Simulation summary

gaseous HfClBr2, name: dibromochlorohafnium / G0W0@ωB97X-D3(BJ)//ωB97X-D3(BJ) (remark: not checked against measurements) / negative of the energy of occupied level 7 relative to vacuum, counted from the highest, degenerate levels grouped 13.7 eV / negative of the energy of occupied level 8 relative to vacuum, counted from the highest, degenerate levels grouped 23.9 eV / negative of the energy of occupied level 9 relative to vacuum, counted from the highest, degenerate levels grouped 24.9 eV
gas-phase reaction Ir(C$_2$H$_4$)(acac) + SiH$_2$Cl$_2$ → IrH(SiHCl$_2$)(C$_2$H$_4$)(acac), acac: acetylacetonate / ωB97M-V//ωB97X-D3(BJ) (remark: this method missed its lab check on transition metals' reaction enthalpies) / 298 K reaction enthalpy -262.6 kJ/mol / Gibbs free energy change for the reaction at 100 °C and 1 bar -193.2 kJ/mol / Gibbs free energy change for the reaction at 200 °C and 1 bar -174.0 kJ/mol / Gibbs free energy change for the reaction at 300 °C and 1 bar -154.9 kJ/mol / Gibbs free energy change for the reaction at 400 °C and 1 bar -135.9 kJ/mol
bare α-Al2O3(0001), ordered monolayer of the thiol C7H8S (R-SH → RS* + H*, R = benzyl, H* on a surface anion) / optB88-vdW on rev-vdW-DF2 geometries (remark: not checked against measurements; a small difference, which magnifies errors) / incremental reaction energy per added molecule (2.56 → 3.41 nm⁻², negative if exothermic) -1.4 eV / incremental reaction energy per added molecule (3.41 → 5.11 nm⁻², negative if exothermic) -1.6 eV
one Ru atom on free-standing pristine monolayer 1T-PtSe2 / RPBE on r2SCAN+rVV10 geometries (remark: the same calculation in r2SCAN+rVV10 missed its lab check; may not be converged; at its deepest site the atom has taken the place of one Pt, which it pushed off) / binding energy at the most stable site, relative to the free atom (positive = bound) 3.57 eV
glassy GeSe$_2$, reaction Se-Se + HCl → Se-Cl + H-Se of one molecule with one Se-Se bond, at one 2.35 Å bond picked as typical, with the attacked Se bonded to 1 Se and 1 Ge, and the leaving Se to 1 Se and 1 Ge at an angle of 96° to the bond, with the molecule beside it, before it reacts / r2SCAN+rVV10 (remark: a learned potential made the glass) / distance of the leaving Se from the Se under attack 2.34 Å / distance from the molecule-derived Cl to the attacked Se site 4.23 Å / distance between the Cl of the molecule and the transferred H 1.32 Å / interatomic distance between the departing Se and the migrating H 7.40 Å
the reaction Rh(acac)(CO)2* + O* → Rh(CO)2* + CH3C(O)2CHC(CH3)O* on Rh(211) precovered with 7.9 O per nm², 1.78 nm² cell, acac: acetylacetonate / rev-vdW-DF2 (remark: this method missed its lab check on clean surfaces' barriers; the surface itself rearranges; the layer rearranges into a higher form than its reference, and a lower one may exist; the barrier may be too low, as DFT didn't follow the whole path; DFT didn't follow the whole path) / barrier height from the separately adsorbed reactants 1.15 eV
NbAl3 (I4/mmm), He migration by the interstitial mechanism / PBEsol on rescaled r2SCAN geometries (remark: not checked against measurements; one hop wasn't confirmed by a DFT saddle, so a barrier may be higher) / migration energy E$_m$ within the (001) plane excluding ZPE 0.93 eV / energy barrier to diffusion parallel to the (001) plane with zero-point vibrational energy from r2SCAN 0.87 eV
silicon-doped Ga$_2$O$_3$ in the α (R-3c) phase (Si on 6.25% of Ga sites, 2.6×10²¹ Si atoms per cm³), neutral dopants arranged periodically, fixed undoped r2SCAN cell, without spin-orbit interaction / r²SCAN (remark: the same calculation in HSE06 missed its lab check) / Fermi level relative to the valence band maximum 5.164 eV / optical effective mass of electrons m*$_{opt}$ 0.552 m₀ / unscreened plasma frequency 2.54 eV
wurtzite AlN with In on 16.7% of the cation sites and Gd on 16.7% of the cation sites, stress-free, one quasi-random Al32In8Gd8N48 cell, uniform polarization reversal through the layered hexagonal structure / r2SCAN+rVV10 (remark: this method missed its lab check; real films switch at far lower fields) / intrinsic E$_c$ from the steepest slope of the path (forward) 29.7 MV/cm / intrinsic coercive field for backward switching, from the steepest slope of the energy path 30.4 MV/cm
amorphous SiO2 on amorphous InGaZnO4, Ga atom (bonded to 3 O at 1.86 to 1.91 Å and 1 N at 1.87 Å; bonded to the added N; 2.6 Å into the amorphous InGaZnO4 from the interface) at an O vacancy with added N (charge -1; 1.3 Å into the amorphous InGaZnO4 from the interface) in a stack / PBEsol ΔSCF on HSE06 geometries (remark: atoms' shifts narrowly missed their lab check; one small model of the interface) / change in the same atom's Ga 2p binding energy on introducing the defect -0.53 eV / initial-state contribution to the Ga 2p core-level shift relative to the same atom without the defect -0.33 eV / final-state relaxation contribution to the Ga 2p BE shift vs. the same atom with no defect -0.20 eV
bare Ag(111), ordered monolayer of the alkyne C10H18 (R-C≡CH → RCC* + ½ H2, R = octyl), 3.97 molecules per nm², 2 per cell / rev-vdW-DF2 / N$_{gauche}$ in the tails 0 per cell / mean number of adsorbate–substrate bonds 3.5 per molecule / average distance from the adsorbate's C to the surface Ag atoms it is bonded to 2.36 Å
Pt (Fm$\bar{3}$m), bound vacancy–sulfur pair, equilibrium vacancies, 1 bar H$_2$S + 1 bar H$_2$, compound formation excluded / r²SCAN (remark: not checked against measurements; run without spin, though r2SCAN would give the crystal moments) / log10 of the equilibrium concentration of dissolved S in atoms per host atom at 100 °C -19.2 / log10 of the equilibrium concentration of dissolved S in atoms per host atom at 400 °C -11.3 / log10 of the equilibrium concentration of dissolved S in atoms per host atom at 800 °C -7.5